{"formula": "orthorhombic Mo2 Nb3 W1", "sg": "No. 65", "case": "neutral Nb vacancy defect (Vac_Nb) (next to 6 Mo and 2 Nb), 24-atom supercell, elemental reference states", "xc": "PET-OMat-S (machine-learned potential)", "formation energy [eV]": 3.80}
{"formula": "cubic Co1 In1 Zn1 Zr1", "sg": "No. 216", "case": "neutral C interstitial (C_i), 32-atom supercell, elemental reference states", "xc": "MACE-MPA-0 (machine-learned potential)", "formation energy [eV]": 1.50}
{"formula": "Cd2SSe", "sg": "R3m", "case": "neutral O interstitial, 48-atom cell, from the pure elements", "xc": "PBEsol", "formation energy [eV]": -0.08}
{"formula": "Ba2AgO6I", "sg": "R-3", "case": "neutral Ba vacancy, 40-atom cell, from the pure elements", "xc": "PBEsol", "formation energy [eV]": 8.27}
{"formula": "hexagonal In3 La10 Sb3", "sg": "No. 189", "case": "neutral antisite In on the La sublattice (In_La) (14-fold site), 32-atom supercell, elemental reference states", "xc": "MS1", "remark": "doubtful: it includes the strain energy of another functional's geometry", "formation energy [eV]": 0.55}
{"formula": "monoclinic Co1 In1 S3 Ti1", "sg": "No. 11", "case": "neutral Co vacancy defect (Vac_Co), 36-atom supercell, elemental reference states", "xc": "PET-OMat-S (machine-learned potential)", "formation energy [eV]": 0.73}
{"formula": "Ru4Ir4Co", "sg": "I4/mmm", "case": "neutral Ir vacancy, 27-atom cell, from the pure elements", "xc": "r²SCAN", "formation energy [eV]": 2.07}
{"formula": "In3Ga5TeSe7", "sg": "P3m1", "case": "neutral In vacancy (site 2 of 3), 48-atom cell, from the pure elements", "xc": "BEEF-vdW", "remark": "doubtful: it includes the strain energy of another functional's geometry", "formation energy [eV]": 1.51}
{"formula": "tetragonal Ir1 La2 Pt3 Si4", "sg": "No. 115", "case": "neutral C interstitial (C_i), 40-atom supercell, elemental reference states", "xc": "PBEsol", "formation energy [eV]": 2.71}
{"formula": "trigonal C1 Si9 Sn2", "sg": "No. 156", "case": "neutral Sn vacancy defect (Vac_Sn) (next to 4 Si), 36-atom supercell, elemental reference states", "xc": "r²SCAN", "formation energy [eV]": 1.26}
{"formula": "Hf1 S2 Se4 Sn2", "case": "neutral Se vacancy defect (Vac_Se) (next to 2 Hf and 1 Sn) in a sheet, 27-atom supercell, elemental reference states", "xc": "PBEsol", "formation energy [eV]": 1.50}
{"formula": "tetragonal Ag1 Au12 Zn3", "sg": "No. 123", "case": "neutral Au vacancy defect (Vac_Au) (site 3 of 5), 32-atom supercell, elemental reference states", "xc": "PBEsol", "formation energy [eV]": 0.60}
{"formula": "trigonal Ba2 Sr7", "sg": "No. 162", "case": "neutral H interstitial (H_i), 27-atom supercell, Ba-rich conditions", "xc": "r²SCAN+D3(BJ)", "remark": "doubtful: the cells may be in different spin or electronic states, so their differences needn't come from the stated change", "formation energy [eV]": -2.32}
{"formula": "monoclinic Ag1 Cr1 Se3 Sr1", "sg": "No. 11", "case": "neutral Sr vacancy defect (Vac_Sr), 24-atom supercell, elemental reference states", "xc": "r²SCAN+rVV10", "formation energy [eV]": 5.48}
{"formula": "hexagonal ordered YTe0.5Se0.5", "sg": "No. 194", "case": "neutral Y self-interstitial (Y_i), 32-atom supercell, elemental reference states", "xc": "LDA", "remark": "doubtful: it includes the strain energy of another functional's geometry", "formation energy [eV]": 3.08}
{"formula": "Mg2Cd2Se3Te", "sg": "Cm", "case": "neutral Cd interstitial, 32-atom cell, from the pure elements", "xc": "PBEsol", "formation energy [eV]": 2.06}
{"formula": "rhombohedral La1 Se5 Y4", "sg": "No. 166", "case": "neutral Se self-interstitial (Se_i), 30-atom supercell, elemental reference states", "xc": "r²SCAN", "formation energy [eV]": 0.99}
{"formula": "hexagonal Ru1 Y8", "sg": "No. 189", "case": "neutral Y vacancy defect (Vac_Y) (14-fold site), 27-atom supercell, Y-rich conditions", "xc": "r²SCAN", "formation energy [eV]": 2.56}
{"formula": "LaNi2GeN", "sg": "C2/c", "case": "neutral Ge vacancy, 30-atom cell, from the pure elements", "xc": "r²SCAN", "formation energy [eV]": 2.77}
{"formula": "tetragonal Al1 Ga1 Ti1", "sg": "No. 141", "case": "neutral antisite Ti on the Al sublattice (Ti_Al), 24-atom supercell, elemental reference states", "xc": "r²SCAN+D3(BJ)", "formation energy [eV]": 0.70}
{"formula": "Y2ScAlN4", "sg": "I-4", "case": "neutral Al vacancy, 40-atom cell, from the pure elements", "xc": "LDA", "remark": "doubtful: it includes the strain energy of another functional's geometry", "formation energy [eV]": 9.15}
{"formula": "orthorhombic Au8 Cu1 Sn2", "sg": "No. 71", "case": "neutral Au vacancy defect (Vac_Au) (10-fold site), 33-atom supercell, elemental reference states", "xc": "rev-vdW-DF2", "remark": "doubtful: it includes the strain energy of another functional's geometry", "formation energy [eV]": 0.63}
{"formula": "tetragonal Al1 Ca1 Pt2 Sc1", "sg": "No. 119", "case": "neutral antisite Al on the Sc sublattice (Al_Sc), 25-atom supercell, elemental reference states", "xc": "r²SCAN+rVV10", "remark": "doubtful: it includes the strain energy of another functional's geometry", "formation energy [eV]": 0.20}
{"formula": "orthorhombic N1 Sc3 Zn1", "sg": "No. 74", "case": "neutral N vacancy defect (Vac_N), 30-atom supercell, elemental reference states", "xc": "HSE06", "remark": "doubtful: it includes the strain energy of another functional's geometry", "formation energy [eV]": 4.98}
{"formula": "rhombohedral Ru3 Te8", "sg": "No. 148", "case": "neutral antisite Ru on the Te sublattice (Ru_Te) (3-fold site), 33-atom supercell, Ru-rich conditions", "xc": "optB88-vdW", "remark": "doubtful: it includes the strain energy of another functional's geometry", "formation energy [eV]": 2.53}
{"formula": "MgLa2Pd2", "sg": "P4/mbm", "case": "neutral Pd vacancy, 30-atom cell, from the pure elements", "xc": "r²SCAN", "formation energy [eV]": 1.77}
{"formula": "trigonal Al6 Co1 Cu2 Ru1", "sg": "No. 156", "case": "neutral Cu vacancy defect (Vac_Cu) (next to 8 Al and 3 Ru), 40-atom supercell, elemental reference states", "xc": "r²SCAN+SOC", "formation energy [eV]": 1.59}
{"formula": "cubic In1 La1 Mg1 Sc1", "sg": "No. 216", "case": "neutral O interstitial (O_i), 32-atom supercell, elemental reference states", "xc": "r²SCAN", "formation energy [eV]": -4.83}
{"formula": "In2GaAl3Sb6", "sg": "Pmm2", "case": "neutral In vacancy, 48-atom cell, from the pure elements", "xc": "r²SCAN", "remark": "doubtful", "formation energy [eV]": 2.60}
{"formula": "cubic Pd3 Zr1", "sg": "No. 221", "case": "neutral Pd vacancy defect (Vac_Pd), 32-atom supercell, Pd-rich conditions", "xc": "r²SCAN", "formation energy [eV]": 2.31}
{"formula": "Ti3TaRu2", "sg": "P4/mmm", "case": "neutral Ru-on-Ti antisite (8-fold site), 24-atom cell, from the pure elements", "xc": "HSE06", "remark": "doubtful: it includes the strain energy of another functional's geometry", "formation energy [eV]": 3.29}
{"formula": "Cd3SnSe4", "sg": "P4/mmm", "case": "neutral Se-on-Cd antisite (site 1 of 2), 32-atom cell, from the pure elements", "xc": "MACE-MPA-0 (machine-learned potential)", "formation energy [eV]": 1.75}